{"compound": "the reaction H2* → 2 H* on Ni-terminated δ-Ni2Si(100) (axes b < a < c) precovered with 2.9 PF3 per nm²", "system": "1.05 nm² cell", "method": "harmonic transition-state theory on optB88-vdW//rev-vdW-DF2", "remark": "the same calculation in rev-vdW-DF2 missed its lab check on clean surfaces' barriers", "decadic logarithm of the forward rate coefficient in s⁻¹ at 200 °C": 9.3, "decadic logarithm of the forward rate coefficient in s⁻¹ at 300 °C": 10.0, "decadic logarithm of the forward rate coefficient in s⁻¹ at 400 °C": 10.5, "log10 of the reverse reaction rate per site in s⁻¹ at unit coverages and 300 °C": 9.5, "log10(reaction probability per collision from the gas) at 300 °C, site blocking by the layer ignored": -0.7}
{"compound": "rutile titanium dioxide", "space_group": "P42/mnm, No. 136", "system": "titanium-site palladium, M_tot = 0 μ_B at q = 0, M_tot = 1 μ_B at q = -1", "method": "DFT (r2SCAN)", "remark": "depends on the cell's size; such energies were too low in their lab check", "photon energy of vertical emission on electron capture at charge 0, if radiative [eV]": 0.25, "vertical photoionisation energy for electron release from charge state -1 [eV]": 1.71}
{"compound": "bare tetragonal W2N(001), of the β-Mo2N type", "system": "etch step HF(g) → F (on 1 W) + H (on 1 N) (HF splitting its H-F bond, starting over W and N), cell area 1.46 nm²", "method": "rev-vdW-DF2//r²SCAN+rVV10", "remark": "not checked against measurements; its electronic state is in doubt; the surface is metastable, as it has a lower form", "activation energy from the adsorbed state [eV]": 0.22, "TS energy relative to separated reactants [eV]": -0.24, "Eb,rev [eV]": 1.31}
{"compound": "Ir(Me-amd)(CO)2 adsorbed on Ir(111) precovered with 6.2 CH3 per nm²", "system": "1.61 nm² cell, Me-amd: N,N'-dimethylacetamidinate", "method": "RPBE//rev-vdW-DF2", "remark": "a rough estimate, and no saddle", "energy required to push the molecule through the adsorbed layer, relative to the gas [eV]": 3.01}
{"compound": "TaC (tantalum carbide)", "space_group": "Fm-3m, No. 225", "system": "free-standing (111) nanofilm (thickness 0.39 nm), thickness 3 atomic layers, two Ta-terminated surfaces, T = 300 K, I ∥ [1-21]", "method": "RPBE on rescaled r²SCAN geometries", "remark": "not checked against measurements", "ballistic conductance per unit width at E − EF = -0.2 eV [G₀/nm]": 6.44, "ballistic conductance per unit width at E − EF = -0.1 eV [G₀/nm]": 5.14, "ballistic conductance per unit width at E − EF = +0.1 eV [G₀/nm]": 4.08, "ballistic conductance per unit width at E − EF = +0.2 eV [G₀/nm]": 4.42}
{"compound": "pristine Mo(110) slab", "system": "band of the bend of CH bonded to two C and two Mo (mixed with the bend of CH bonded to two C and Mo; the 2nd highest in wavenumber of 5 such; 2 modes per cell) at the reacting site after the step C5H5* → C5H4* + H* (earlier: Cp is adsorbed alone), simulation cell of 1.1 nm²", "method": "r²SCAN+rVV10", "remark": "such values missed their lab check in r2SCAN+rVV10; the product may have lower forms", "harmonic wavenumber of the lowest mode in the band [cm-1]": 1043, "harmonic frequency ω of the band's highest-frequency mode [cm-1]": 1063}
{"compound": "O interstitial in amorphous In-Ga-O (In:Ga = 1:5)", "system": "site where the defect resides as a peroxide in charge state 0, first O coordinated by Ga (1.87, 2.12 Å), second O by Ga (1.89 Å)", "method": "HISS", "remark": "a learned potential made the glass; not checked against measurements, and a related check on crystals missed; one site in one model; includes a lasting rearrangement of the glass", "E_CBM - E(−2/0) [eV]": 2.00, "E(−2/0) - E_VBM [eV]": 2.27}
{"compound": "the reaction CH3NH2* → CH2NH2* + H* on Mo/Si-terminated tetragonal MoSi2(110)", "method": "harmonic transition-state theory on optB88-vdW//rev-vdW-DF2", "remark": "the same calculation in rev-vdW-DF2 missed its lab check on barriers", "decadic logarithm of the forward rate coefficient in s⁻¹ at 200 °C": -2.8, "decadic logarithm of the forward rate coefficient in s⁻¹ at 300 °C": -0.2, "decadic logarithm of the forward rate coefficient in s⁻¹ at 400 °C": 1.6, "log10 of the reverse reaction rate per site in s⁻¹ at unit coverages and 300 °C": 3.0, "log10 of the reactive sticking probability at 300 °C": -5.5}